Simulation summary

crystal; system; theory; remark; result
α-cristobalite SiO2(101) with 4.9 single silanols per nm²; "band of the antisymmetric C-H stretch of CH2 bonded to C and Zn (mixed with the antisymmetric C-H stretch of CH3 bonded to C; one mode per cell) at the reacting site after the step Hf-O-H* + ZnEt2 → Hf-O-ZnEt* + C2H6 (earlier: HfCl4 binds at O-H and loses Cl as HCl, then H2O replaces the grafted group's Cl with OH, releasing HCl (three times)), 1.6 nm² cell"; rev-vdW-DF2; "not checked against measurements; the product may have lower forms"; infrared intensity (per cell, field normal to the surface) 4.8 km/mol
Si(110) surface with all other sites capped by H; band of the scissor of SiH2 bonded to C and Ge (one mode per cell) at the reacting site after the step SiH3CH3(g) → SiH2CH3* + H* (at two bonded surface atoms (bare Ge and bare Ge)), cell area 1.3 nm²; DFT (PBEsol); "not checked against measurements; the product may have lower forms; rough, from few k-points"; infrared intensity (per cell, summed over both in-plane directions) 140 km/mol
β-Si3N4(0001) covered with NH2 (6.0 nm⁻²) and NH (6.0 nm⁻²); "band of the antisymmetric N-H stretch of hydrogen-bonded NH2 bonded to Hf and Si (mixed with the N-H stretch of weakly hydrogen-bonded NH2 bonded to Hf and Si; one mode per cell) at the reacting site after the step N-H* + HfI4 → N-HfI3* + HI, cell area 1.5 nm²"; DFT (PBEsol); "not checked against measurements; the product may have lower forms; rough, from few k-points"; infrared intensity (per cell, summed over both in-plane directions) 220 km/mol